First-principles data

Q: What does r2SCAN ΔSCF on r2SCAN+rVV10 geometries give for a surface O atom (bonded to 2 H and Zn; donating 2 H bonds to O; 0.6 Å above the adsorbate-free surface's top heavy atom) beside intact adsorbed hexafluoroacetylacetone (enol) on hydroxylated wurtzite ZnO(0001), with 5.6 bridging OH per nm² (coverage 0.92 per nm²) (remark: its lab check passed, but had no case like this; the slab has an unscreened polarization field; the slab's own field lowers the top's lines by roughly 0.2 eV against the substrate's; a bond of the surface opens)?
A: The O 1s core ionization energy (relative to the vacuum level of the surface with no adsorbate, calibrated using one experimental peak) is 535.78 eV, the oxygen 1s core-electron binding energy shift (ΔCEBE) from the same level in the substrate is 2.50 eV and the initial-state contribution to the O 1s core-level shift relative to the substrate peak is 0.76 eV.

Q: What does HSE06 ΔSCF on r2SCAN+rVV10 geometries give for a surface O atom (bonded to 2 Hf, and to Hf of the adsorbate; 0.1 Å below the adsorbate-free surface's top heavy atom; one of 2 alike) beside the adsorbed product of the step O-H* + (O)2Hf(NMe2)2* → (O)3Hf(NMe2)* + HNMe2 (earlier: Hf(NMe2)4 binds at O-H and loses NMe2 as HNMe2, then the grafted group loses NMe2 as HNMe2 to another O-H) on hydroxylated (001) surface of monoclinic HfO2 with 7.6 bridging OH groups per nm² (0.95 nm⁻² coverage) (remark: its lab check passed, but had no case like this; the product may have lower forms)?
A: The O 1s core ionization energy (relative to the vacuum level of the surface with no adsorbate, calibrated using one experimental peak) is 534.93 eV and the oxygen 1s core-electron binding energy shift (ΔCEBE) from the same level in the substrate is -0.38 eV.